{"compound": "BiSbSTe₂", "space_group": "#160", "system": "P-for-Te substitution (P_Te) (next to 3 Bi and 3 S), 1-in-14 doping, with +1% equibiaxial strain parallel to (0001)", "method": "PBE+D3(BJ)", "remark": "doubtful: the k-mesh, or the interpolation on it, may be too coarse", "c-axis lattice parameter [Å]": 28.56, "average distance from the dopant site to its 6 nearest neighbors [Å]": 3.084, "lattice volume change on a per-atom basis [%]": -1.067}
{"compound": "rock-salt BaS", "system": "(001) slab, d_slab = 16.1 Å", "method": "DFT-PBE", "electron affinity χ [eV]": 2.11, "experiment": "BaS (cubic, Fm-3m): electron affinity = 0.84 eV (800 K)"}
{"compound": "Sn₂GeSiO₈", "space_group": "#10", "method": "DFT-r2SCAN", "remark": "doubtful: the cell and its end members may not have kept one structure", "enthalpy of mixing ΔH_mix from the P2/m end members Ge₃SiO₈ and Sn₃SiO₈ [meV per atom]": 28.03}
{"compound": "PtPdGeSi", "space_group": "#26", "system": "(010) slab, d_slab = 6.1 Å", "method": "DFT-r2SCAN", "DOS near EF (about ±0.2 eV) [states/eV per atom]": 0.393}
{"compound": "delafossite AgInO2", "space_group": "R-3m", "system": "Ge substituting for In, 1 in 7", "method": "DFT (LDA)", "calculated E_LUMO − E_HOMO [eV]": 0.000}
{"compound": "Ti2CN", "space_group": "R-3m", "method": "DFT-r2SCAN", "remark": "doubtful: it includes the strain energy of another functional's geometry", "ΔHf [eV atom⁻¹]": -1.53}
{"compound": "SrCaPBr", "space_group": "#123", "system": "(110) slab, d_slab = 6.1 Å", "method": "DFT-PBEsol", "IP [eV]": 3.57}
{"compound": "Ti2CoNiSi2", "space_group": "Pmn21", "method": "DFT-PBE", "mean atomic volume [Å3/atom]": 13.1}
{"compound": "Ag₂In", "space_group": "#166", "method": "MACE-MPA-0 (machine-learned potential)", "mean atomic volume [Å3/atom]": 20.2}
{"compound": "RuNiGe₂", "space_group": "#4", "system": "(001) slab, d_slab = 14.2 Å", "method": "DFT-PBE", "E_vac − EF [eV]": 4.34}
{"compound": "Ni3GeSi2", "space_group": "Pmmn", "method": "MACE-MPA-0 (machine-learned potential)", "bulk modulus K [GPa]": 163}
{"compound": "Sb₂OTe₂", "space_group": "#12", "system": "2D sheet, 2 layers thick", "method": "PBEsol+D3(BJ)", "hole effective mass (harmonic mean over directions) [m₀]": 0.444}